Y₃Si₂N [P4/mbm, No. 127] by r²SCAN -> net magnetic moment μ 0.00 μB per atom
KNa11Rh6F36 [P3] by r²SCAN -> V/N 13.0 Å³/atom
RhBO₃ [R3̄c, No. 167] by r²SCAN -> formation energy from the elements -1.76 eV atom⁻¹
NaSn2O3(OH)3 [Cm] by r2SCAN+rVV10 -> V/N 10.6 Å³/atom
Bi₂O₂(SO₄) [C2/c, No. 15] by HSE -> calculated smallest direct band-gap energy Eg,dir 4.34 eV
BaF₂ [P6̄2m, No. 189], (101̄1) surface by r²SCAN -> surface energy per unit area 0.55 J m⁻²; vs experiment: BaF2 (fluorite, Fm-3m): surface energy 0.28 J/m² (controlled cleavage)
Li₂TlMgSbSe₄ [P3m1, No. 156] by r2SCAN+rVV10 -> V/N 24.9 Å³/atom
TlBi₈Ga₁₄IrO₃₆ [P2, No. 3] by r2SCANh -> formation energy from the elements -1.71 eV atom⁻¹
CuNiS₄ [P2₁/c, No. 14] by r²SCAN -> mass density 4.44 g/cm3, signed distance to the hull of all other phases (positive above) 7 meV/atom, cohesive energy Ec 3.68 eV atom⁻¹, N(EF) 0.30 per eV per atom
GdSnI8O23F [P1] by HSE -> calculated electronic band gap 3.92 eV
Ba3PbSe4 [Pm-3m], (100) surface by r2SCAN+rVV10 -> surface energy per unit area 0.38 J m⁻²
TiPt₂Cd [I4/mmm, No. 139] by r²SCAN -> formation energy from the elements -0.72 eV atom⁻¹
Y₇ScO₁₂ [C2/c, No. 15] by r2SCAN+rVV10 -> G 67 GPa, E 176 GPa
CuBe₇Zn₄ [P3̄m1, No. 164] by r²SCAN -> G 95 GPa, E 226 GPa
PtInSi₄P₃ [P1, No. 1], (011) surface by GGA-PBEsol (remark: may be polar) -> surface energy per unit area 1.09 J m⁻²
Sc7TiV7O28(CO4) [Fmm2] by r²SCAN -> formation energy from the elements -3.00 eV atom⁻¹